When yttrium orthoaluminate [R-3c, No. 167] is calculated with r²SCAN (remark: without LO-TO splitting), the top zone-centre optical mode is 780 cm⁻¹.
We ran r²SCAN on RhMgAgF6 [P-31c, No. 163] (remark: without LO-TO splitting) and found that its top zone-centre optical mode is 571 cm⁻¹.
When C10H8O6Zn [C2/c, No. 15] is calculated with r²SCAN+rVV10 (remark: without LO-TO splitting), the top zone-centre optical mode is 3210 cm⁻¹.
We ran r²SCAN+rVV10 on β-BiCsS2 [P2_1/c, No. 14] (remark: without LO-TO splitting) and found that its top zone-centre optical mode is 321 cm⁻¹.
When Mn2O3F [Amm2, No. 38] is calculated with r²SCAN+U (remark: without LO-TO splitting), the top zone-centre optical mode is 750 cm⁻¹.
We ran r²SCAN+rVV10 on Fe2RaSe3 [Pm, No. 6] (remark: has imaginary modes; without LO-TO splitting) and found that its top zone-centre optical mode is 295 cm⁻¹.
We ran r²SCAN on In3P2O8 [I-43d, No. 220] (remark: without LO-TO splitting) and found that its top zone-centre optical mode is 1097 cm⁻¹.
When Sm2MgIrO6 [P21/c] is calculated with PBEsol+U (remark: without LO-TO splitting), the top zone-centre optical mode is 685 cm⁻¹.
We ran r²SCAN on AlInZn3O6 [R3m, No. 160] (remark: without LO-TO splitting) and found that its top zone-centre optical mode is 697 cm⁻¹.
We ran r²SCAN on CdSc2S4 [Fd-3m] (remark: without LO-TO splitting) and found that its top zone-centre optical mode is 370 cm⁻¹.
We ran r²SCAN+rVV10 on C10H12Nd2O14 [P-1, No. 2] (remark: without LO-TO splitting) and found that its top zone-centre optical mode is 3463 cm⁻¹.
We ran r²SCAN+rVV10 on YAsTe [Pnma, No. 62] (remark: without LO-TO splitting) and found that its top zone-centre optical mode is 231 cm⁻¹.